Compound	Space group	System	Method	Remark	Result
hydroxylated β-Ga2O3(010), with 5.8 terminal OH and 5.8 bridging OH per nm²	-	etch step *Ga + *OH + HCl(g) → *Ga-Cl + H2O(g) (HCl turning OH into H2O), 1.37 nm² cell	HSE06-D3(BJ)//r2SCAN+rVV10	-	theoretical pre-reaction bandgap of the thin slab with surface states 4.62 eV; highest occupied orbital energy of the initial slab on the absolute vacuum scale -7.80 eV; energy of the lowest unoccupied state of the initial slab, referenced to vacuum -3.18 eV; theoretical electronic gap of the thin product slab (surface states included, no gas-phase products present) 4.36 eV; highest occupied energy level of the slab relative to vacuum after the reaction step and removal of any gaseous product -8.11 eV; E_LUMO of the reacted slab (E_vac = 0, any gas product removed) -3.75 eV
gas-phase DEA reaction CoHCl + e⁻ → CoH + Cl⁻	-	-	r2SCAN-D4//ωB97X-D3(BJ)	not checked against measurements	thermodynamic threshold (T = 0 K) 0.39 eV
a free-standing (-111) film of 5 cation layers cut from monoclinic (P21/c) ZrO2	-	in-plane lattice relaxed, with areas as cut, bare	r2SCAN+rVV10	not checked against measurements; the k-mesh can miss a band edge	ionisation energy I (mean of top and bottom faces) 6.91 eV; E_vac − E_CBM averaged over both faces 3.01 eV; theoretical bandgap (counting any surface states) 3.90 eV
alpha-Al2O3	R-3c	C on Al's site next to interstitial O, charge +2, spin 1/2, about C1 symmetry, nucleus: O with 1 O at 1.40 Å and 3 Al at 1.93 to 2.09 Å, 3.22 Å from the atom with the most spin	DD-PBE0 on HSE06 geometries	-	¹⁷O A_iso -3.69 MHz; uniaxial hyperfine constant b of the oxygen-17 nucleus (A∥ = a + 2b) -6.63 MHz; CQ(¹⁷O) -18.5 MHz; atomic spin population (Voronoi partitioning) 0.025 electrons
GaNb4S8	F-43m	r2SCAN structure	PBEsol	-	average Fermi velocity 1.73 ×10⁵ m/s
amorphous HfO2 with 6.7 OH per nm²	-	Cl atom (in Cl4MoO; bonded to Mo; one of 3 alike) of reacted MoOCl4 (split into Cl3MoO (on O) and Cl (on Hf)), coverage 0.84 per nm²	r2SCAN on r2SCAN+rVV10 geometries	one small patch, and a learned potential made the glass; other products may be lower	Bader atomic charge q(Cl) in the electronic ground state -0.45 e; full span of initial-state Cl 2p3/2 XPS shifts within the set of like atoms (highest − lowest) 0.29 eV
2H-tungsten diselenide	-	substitutional strontium on the tungsten site (Sr_W), dopant-favourable growth limit, (Δμ_Sr, Δμ_W) = (-4.74, -1.83) eV with respect to the elements	r2SCAN+rVV10 with HSE06 band edges	not converged with the cell's size; not checked against measurements	ΔEf(q = -1) with the Fermi energy at the VBM 5.90 eV; defect formation energy E^f for a mid-gap Fermi level 5.15 eV
amorphous indium-zinc oxide (1:3 In:Zn)	-	Zn atom (neighbours O at 1.96, 1.98, 1.99 and 2.05 Å; nearest metal Zn at 2.86 Å; 3.84 Å from the defect) at interstitial H (charge 0; as H on metal; nearest metals Zn at 1.9 Å, Zn at 2.2 Å, Zn at 2.7 Å, Zn at 2.7 Å and Zn at 2.9 Å)	LAK on r2SCAN geometries	a learned potential made the glass; the isotropic part lacks core polarization; this form is never the stable one in HSE06	⁶⁷Zn isotropic hf coupling -0.6 MHz; ⁶⁷Zn hyperfine principal value (smallest in magnitude) -1.7 MHz; ⁶⁷Zn hyperfine principal value (intermediate in magnitude) 2.0 MHz; ⁶⁷Zn hyperfine principal value (largest in magnitude) -2.2 MHz
clean (111) surface of iridium	-	Si atom (bonded to H and 3 N) of intact adsorbed SiH(NMe2)3, at a coverage of 0.98/nm²	r2SCAN+rVV10	at best metastable, as a reacted form is lower	Si-H bond distance 1.65 Å; Si-N bond distance 1.69 Å; Δz above the uppermost heavy atom of the adsorbate-free surface 3.4 Å
gaseous tris(acetylacetonato)aluminium (Al(acac)3)	-	O atom (bonded to C and Al; one of 6 alike), free molecule	r2SCAN on r2SCAN+rVV10 geometries	-	Bader atomic charge q(O) in the electronic ground state -1.29 e; final-state partial charge on O from Bader analysis, including the charge of the core hole -0.75 e
OH-terminated amorphous InGaZnO4 (6.9 OH/nm²)	-	reaction O-Hf(NMe2)3* + H2O → O-Hf(NMe2)2(OH)* + HNMe2 (co-reactant's ligand exchange; following O-H* + Hf(NMe2)4 → O-Hf(NMe2)3* + HNMe2; the grafted Hf is bonded to one O and one OH of the surface), 1.16 nm² surface cell	r2SCAN+rVV10	not checked against measurements; one patch of a glass that a learned potential made; other bonds change too	reaction energy ΔE, separated reactants → separated products -0.93 eV; E(adsorbed products) − E(separated reactants), before desorption -1.84 eV; desorption energy of the gaseous product 0.90 eV
gaseous ZnH(NH2)	-	name: amidohydridozinc	ωB97M-V//ωB97X-D3(BJ)	-	E(cation, optimized) − E(cation, neutral geometry) -0.27 eV